Computed values

- rock-salt NaF (Fm-3m): r2SCAN energy above hull 0.0 meV/atom, cohesive energy 3.93 eV/atom, density 2.88 g/cm³; vs lab value: cohesive energy 3.96 eV per atom (NaCl type), density 2.828 g/cm³
- monoclinic Cu₂In₂S₆Si (Cc): r2SCAN isochoric specific heat at 298 K 0.424 J/(g K)
- orthorhombic CuPPtS₂ (Cmc2₁), valence-band holes: HSE06 with spin–orbit coupling Seebeck coefficient at 900 K (doping 1e+18 per cm³) 213 μV/K, Seebeck coefficient at 900 K (doping 1e+19 per cm³) 345 μV/K, Seebeck coefficient at 900 K (doping 1e+20 per cm³) 176 μV/K, Seebeck coefficient at 900 K (doping 1e+21 per cm³) 77 μV/K
- Ag2ZnSnTeS3 (Cm), at 300 K: r²SCAN+rVV10 cubic forces at classical thermal displacements percent of harmonic 23, four phonon percent of heat carrying phonons scattering 36, tunnelling percent of conductivity 16
- alpha-B₃O₆Sm, valence-band holes: HSE06 Seebeck coefficient at 300 K (doping 1e+18 per cm³) 643 μV/K, Seebeck coefficient at 300 K (doping 1e+19 per cm³) 445 μV/K, Seebeck coefficient at 300 K (doping 1e+20 per cm³) 251 μV/K, Seebeck coefficient at 300 K (doping 1e+21 per cm³) 94 μV/K
- GaSb: r²SCAN+rVV10 highest phonon frequency 235 cm-1, highest longitudinal phonon frequency at gamma 235 cm-1, mean phonon frequency 148 cm-1, Debye temperature of the mean phonon frequency 283 K, widest phonon gap 20 cm-1, zero point energy 27.5 meV/atom; vs lab value: zone-centre LO phonon 240 cm⁻¹ (300 K), Debye temperature 265.5 K (sphalerite, from elastic constants, from elastic moduli, at 0 K)
- monoclinic ScSe₂ (C2/m): r²SCAN with spin–orbit coupling (remark: The undoped crystal's own electrons and holes change the coefficient by 10 μV/K or more up to 10¹⁸ per cm³ at 900 K, and the second set's often at heavier doping and lower temperature too. Those values hang on the gap, and on giving electrons and holes the same relaxation time. r2SCAN usually makes a gap too narrow. HSE06 gives these bands a gap of 1.90 eV) undoped Seebeck coefficient with scattering by density of states (900 K) -478 μV/K
- rhombohedral Ba₃IrNaO₆ (R3̄c): r2SCAN nearest neighbours (Ir–O) 2.00 Å, nearest neighbours (Na–O) 2.41 Å, nearest neighbours (Ba–O) 2.70 Å
- tetragonal As₂Cd (P4₁2₁2), for T = 300 K: r²SCAN+rVV10 cubic forces at classical thermal displacements percent of harmonic 19, four phonon percent of heat carrying phonons scattering 11, tunnelling percent of conductivity 3
- orthorhombic In₂STe₂ (Imm2), for T = 600 K: r²SCAN+rVV10 median free path (heat carriers) 15 nm, median speed (heat carriers) 1.5 km/s, median lifetime (heat carriers) 8.8 ps
- orthorhombic BaGa₂S₂Se₂ (Cccm), valence-band holes: HSE06 with spin–orbit coupling Seebeck coefficient at 300 K (doping 1e+18 per cm³) 516 μV/K, Seebeck coefficient at 300 K (doping 1e+19 per cm³) 321 μV/K, Seebeck coefficient at 300 K (doping 1e+20 per cm³) 146 μV/K, Seebeck coefficient at 300 K (doping 1e+21 per cm³) 33 μV/K
- monoclinic AsBaO₆V (P2₁/c), for T = 600 K: r2SCAN lattice thermal conductivity 1.1 W/(m K), isotopically pure lattice thermal conductivity 1.1 W/(m K), lattice thermal conductivity in 100 nm grains 1.0 W/(m K), lattice thermal diffusivity 0.41 mm²/s, isochoric heat capacity 2.58 MJ/(m³ K), heat capacity weighted anharmonic linewidth percent of frequency 6.4
- NaPrTe2 (Fd-3m): r²SCAN+rVV10 and r²SCAN electron Frohlich coupling 1.27, electron polaron binding 27 meV, electron polaron mass 0.49 m_e, hole Frohlich coupling 1.71, hole polaron binding 37 meV, hole polaron mass 1.1 m_e
- monoclinic InO₆Sr₂Ta (C2/m), valence-band holes: r²SCAN with spin–orbit coupling Seebeck coefficient at 900 K (doping 1e+18 per cm³) 883 μV/K, Seebeck coefficient at 900 K (doping 1e+19 per cm³) 685 μV/K, Seebeck coefficient at 900 K (doping 1e+20 per cm³) 486 μV/K, Seebeck coefficient at 900 K (doping 1e+21 per cm³) 290 μV/K
- Mg2ZnRuO6 (R3): r2SCAN mean phonon frequency (Mg) 314 cm-1, mean phonon frequency (Zn) 165 cm-1, mean phonon frequency (Ru) 259 cm-1, mean phonon frequency (O) 427 cm-1
- corundum-type Mg₄O₉Ta₂: r2SCAN rms displacement along one axis (O, 0 K) 5.2 pm, rms displacement along one axis (O, 300 K) 7.1 pm, rms displacement along one axis (Mg, 0 K) 5.0 pm, rms displacement along one axis (Mg, 300 K) 7.2 pm, rms displacement along one axis (Ta, 0 K) 2.7 pm, rms displacement along one axis (Ta, 300 K) 5.6 pm